Sc2TaRu3 in Cmmm was studied in r2SCAN, where its CIE L* equals 76, its CIE a* equals 2, its CIELAB b* equals 1 and its C* equals 2. Within r2SCAN, FeCo2InC in P4/mmm is found to have a CIE L* of 75, a CIE a* of -2, a CIELAB b* of 11 and a C* of 12. Within r2SCAN, Li2PdH5 in Cmcm is found to have a CIE L* of 70, a CIE a* of 0.00, a CIELAB b* of 0.00 and a C* of 0.00. La5CS4 in I4/m was studied in r2SCAN, where its CIE L* equals 48, its CIE a* equals 5, its CIELAB b* equals -2 and its C* equals 6. Within r²SCAN+rVV10, K3SnAs3 in Cm is found to have a CIE L* of 61, a CIE a* of -2, a CIELAB b* of -5 and a C* of 6. Within r2SCAN, HfRhGe in P-62m is found to have a CIE L* of 74, a CIE a* of 2, a CIELAB b* of -1 and a C* of 2. Within r2SCAN, Ca3Ni2Sn3 in Cmcm is found to have a CIE L* of 76, a CIE a* of -2, a CIELAB b* of 4 and a C* of 5. α-MoB was studied in r2SCAN, where its CIE L* equals 84, its CIE a* equals -1, its CIELAB b* equals 9 and its C* equals 9. Within r2SCAN, Mg2Co3Sn in R-3m is found to have a CIE L* of 79, a CIE a* of 1, a CIELAB b* of 3 and a C* of 3. CaScB12 in P4/mmm was studied in r2SCAN, where its CIE L* equals 63, its CIE a* equals -1, its CIELAB b* equals 1 and its C* equals 1. Within r2SCAN, LaPt4Al in Cmmm is found to have a CIE L* of 81, a CIE a* of -1, a CIELAB b* of 3 and a C* of 4. MgPd4Sb2 in P4/mmm was studied in r2SCAN, where its CIE L* equals 63, its CIE a* equals 25, its CIELAB b* equals 4 and its C* equals 25. Within r2SCAN, Sr2CaCu4O8 in Cmmm is found to have a CIE L* of 60, a CIE a* of 7, a CIELAB b* of -4 and a C* of 9. Within r2SCAN, RuRhCuGe in F-43m is found to have a CIE L* of 76, a CIE a* of -1, a CIELAB b* of 2 and a C* of 2. Within r2SCAN, Ta8W in I4/mmm is found to have a CIE L* of 71, a CIE a* of 4, a CIELAB b* of -1 and a C* of 4. Within r2SCAN, Y4InC2Bi in P-6m2 is found to have a CIE L* of 75, a CIE a* of -2, a CIELAB b* of 10 and a C* of 10.